DFT results

Q: What does WC give for Mg₂BaSb₂ (#139)?
A: The calculated VBM–CBM gap is 0.41 eV.

Q: What does HSE06 give for MgCu2GeSe4 (I-42m)?
A: The calculated VBM–CBM gap is 1.31 eV.

Task: estimate the r²SCAN result for CoMnTe (#216) (-1.5% [111] uniaxial strain).
Answer: calculated VBM–CBM gap 0.00 eV

Q: What does HSE06 give for Pt2Cu5Ni (I4/mmm) (+1% biaxial strain in the (100) plane)?
A: The calculated VBM–CBM gap is 0.00 eV.